Within r2SCAN, a (110)-oriented tetragonal FeSi2 surface (thickness t = 7.6 Å) is found to have a density of states within about 0.2 eV of the Fermi energy of 0.554 states/eV per atom.
Within HSE06, the (0001) surface of Cu3Ge (P63/mmc) (12.5 Å film) is found to have a density of states within about 0.2 eV of the Fermi energy of 0.234 states/eV per atom.
a (110)-oriented YAu8Al2 surface (C2/m) (thickness t = 12.1 Å) was studied in PBEsol, where its density of states within about 0.2 eV of the Fermi energy equals 0.350 states/eV per atom.
La4AgAl (P4/mmm) was studied in r²SCAN-L, where its density of states within about 0.2 eV of the Fermi energy equals 1.229 states/eV per atom.